With HSE06 hybrid DFT, we obtain for L12 Fe3Pt (space group Pm-3m) (+1.2% biaxial strain in the (110) plane) a frequency of the lowest Γ-point optical mode (negative values denote imaginary frequencies) of 86.00 cm^-1. With HSE06 hybrid DFT, we obtain for TiRu2RhAl2 (space group Cmmm) a frequency of the lowest Γ-point optical mode (negative values denote imaginary frequencies) of 142.4 cm^-1. With HSE06 hybrid DFT, we obtain for Sr2NbO4 (space group I4/mmm, #139) (at 10 GPa) a frequency of the lowest Γ-point optical mode (negative values denote imaginary frequencies) of 112.3 cm^-1. With HSE06 hybrid DFT, we obtain for marcasite-type RuN2 a frequency of the lowest Γ-point optical mode (negative values denote imaginary frequencies) of 157.5 cm^-1. Calculations on Y2Rh3Cu (space group R-3m, #166) with DFT (PBEsol) yield a frequency of the lowest Γ-point optical mode (negative values denote imaginary frequencies) of 70.04 cm^-1, a basal-plane resistivity due to electron-phonon scattering at room temperature of 27.68 μΩ cm, a phonon resistivity ρph parallel to c at room temperature of 27.02 μΩ cm, an electron-phonon coupling constant λ of 0.374 and an electron mean free path at room temperature of 4.523 nm. Calculations on ordered Mg0.5Zn0.5S (space group P-4m2, #115) (+1% biaxial strain in the (001) plane) with DFT (PBEsol) yield a frequency of the lowest Γ-point optical mode (negative values denote imaginary frequencies) of 101.5 cm^-1, a mean high-frequency relative permittivity of 5.052, a directionally averaged long-wavelength refractive index of 2.248 and an optical birefringence (extraordinary minus ordinary) of -0.044. With MACE-MPA-0 (machine-learned potential), we obtain for Pd2In3 (space group P-3m1, #164) a frequency of the lowest Γ-point optical mode (negative values denote imaginary frequencies) of 77.97 cm^-1. With DFT (PBEsol), we obtain for PbSiAs2 (space group I-42d, #122) a frequency of the lowest Γ-point optical mode (negative values denote imaginary frequencies) of 32.11 cm^-1.